Computed values

amorphous Ga-Zn-O with Ga:Zn = 1:1, Zn atom (bonded to 4 O; 3.39 Å from the defect) at interstitial H (charge +1; as a hydroxyl; nearest metals Ga at 2.4 Å, Ga at 2.5 Å, Ga at 2.6 Å, Zn at 2.9 Å and Zn at 3.1 Å) / r2SCAN (remark: such values missed their lab check; a learned potential made the glass; includes a lasting rearrangement of the glass) / nuclear quadrupole coupling constant C_Q of ⁶⁷Zn -22.6 MHz / EFG asymmetry parameter η 0.64
one additional C atom incorporated in an amorphous W64B20N16 matrix, in one cell, at the highest saddle of the easiest endless path, with nearby atoms B 1.68, W 2.02, W 2.08, W 2.22, W 2.35 Å away / r2SCAN (remark: a learned potential made the glass) / Bader charge on C -1.41 e / estimated carbon partial volume v_C 6.8 Å³ / maximum atomic displacement in the host (occurring for W) 0.66 Å
clean Ta(110), surface Ta atom (bonded to H and 10 Ta; level with the adsorbate-free surface's top heavy atom) beside reacted SiMe2(NMe2)2 (split into C4H12NSi (on Ta), C2H5N (on Ta) and H (on Ta)), coverage 0.81 per nm² / PBEsol ΔSCF on r²SCAN+rVV10 geometries (remark: its lab check passed, but had no case like this; other products may be lower) / Ta 4f7/2 binding energy (referenced to the Fermi level, calibrated to one measured line) 21.89 eV / Ta 4f7/2 CLS relative to the substrate component 0.32 eV
isolated Nb adatom on the bare GaN(10-10) surface / r²SCAN+rVV10 (remark: this method missed its lab check on metal adatoms; one such structure, met by chance) / ΔE_ads relative to the free atom, after incorporation into or rearrangement of the surface -6.096 eV